compound & symmetry & system & observed & method & result \\
\hline
monoclinic CuMo$_2$O$_7$ & P2/c, monoclinic & - & - & HSE06 & calculated energy band gap 3.7 eV \\
orthorhombic YInTe$_3$ & Ama2, orthorhombic & - & - & r2SCAN+rVV10 & density 5.16 g/cm^3; E$_{hull}$ (compound itself excluded from the hull) 41 meV atom⁻¹; cohesion energy 3.91 eV per atom \\
Y2MoRu3 & R-3m & - & - & r2SCAN+rVV10 & elastic shear modulus 48 GPa; tensile modulus 132 GPa \\
monoclinic SrCa$_5$O$_6$ & C2/m, monoclinic & - & - & the study of doping limits (r2SCAN, against HSE06's band edges) & CBM energy minus n-type Fermi-level pinning energy 0.03 eV; p-type doping limit above the VBM 0.06 eV \\
rhombohedral Sc$_2$VRe$_3$ & R$\bar{3}$m, rhombohedral & - & - & r2SCAN & density 11.46 g/cm^3; E$_{hull}$ (compound itself excluded from the hull) -7 meV atom⁻¹; cohesion energy 6.24 eV per atom; DOS(E$_F$) 0.58 per eV per atom \\
monoclinic NiCrTe$_4$ & C2/m, monoclinic & - & - & r2SCAN+rVV10 & density 6.93 g/cm^3; E$_{hull}$ (compound itself excluded from the hull) 37 meV atom⁻¹; cohesion energy 3.39 eV per atom; DOS(E$_F$) 0.37 per eV per atom \\
rhombohedral Ti$_8$C$_3$N$_2$ & R$\bar{3}$m, rhombohedral & - & - & r2SCAN & E$_{form}$ -1.2 eV per atom \\
cubic Ho$_4$PdGa$_{12}$ & Im$\bar{3}$m, cubic & - & - & r2SCAN & volume per atom 18 Å^3/atom \\
tetragonal Sc$_5$Se$_4$S(310) surface & I4/m, tetragonal & - & - & r2SCAN & NH$_3$ adsorption energy ΔE$_{ads}$ in the molecular state from r2SCAN -0.93 eV \\
Cu2MgSiS4 & Pmn21 & face: (0 1 0), atoms: as cut & - & a search for surface states (r2SCAN+rVV10) & calculated E$_g$(surface) 1.99 eV \\
cubic TiV$_3$O$_4$ & Pm$\bar{3}$m, cubic & spin polarization neglected & - & r2SCAN & density 6.00 g/cm^3; cohesion energy 5.63 eV per atom; DOS(E$_F$) 0.871 per eV per atom \\
gray tin (tin) & - & - & density 5770 kg/m³ (grey, 298 K), cohesive energy 3.12 eV per atom (α) & r2SCAN+rVV10 & density 5.66 g/cm^3; E$_{hull}$ (compound itself excluded from the hull) 0 meV atom⁻¹; cohesion energy 3.47 eV per atom; DOS(E$_F$) 0.01 per eV per atom \\